First-principles data

* O2 adsorbed on GaN(10-10), with one NH2 on each top Ga and one H on each top N, coverage 1.01 per nm², intact: ωB97M-V//r2SCAN+rVV10 (remark: not checked against measurements) adsorption energy (negative if bound) -0.13 eV
* adsorbed N2 on Si(111):Cl with every surface Si site bearing one Cl, associative (non-dissociative) adsorption at 0.87 nm⁻²: ωB97M-V//r2SCAN+rVV10 (remark: not checked against measurements) adsorption energy (negative if bound) -0.09 eV